{"compound": "ordered Hf0.25Zr0.75P", "space_group": "Pm-3m", "method": "r2SCAN-L", "density of states within about 0.2 eV of the Fermi level [states/eV per atom]": 0.425}
{"compound": "Hf1 Ru3 Zr2", "space_group": "P4/mmm", "system": "-4.5% uniaxial strain along [001], other dimensions held", "method": "AM05", "density of states within about 0.2 eV of the Fermi level [states/eV per atom]": 0.307, "energy relative to the unstrained cell [meV/atom]": 43.31, "uniaxial stress, positive in tension [GPa]": -19.37}
{"compound": "Ga2 La1 Pt2 Sr1", "space_group": "P-3m1", "method": "r2SCAN+SOC", "density of states within about 0.2 eV of the Fermi level [states/eV per atom]": 0.573}
{"compound": "Hf1 P2 Sc1 V2", "space_group": "I4mm", "method": "AM05", "density of states within about 0.2 eV of the Fermi level [states/eV per atom]": 0.402}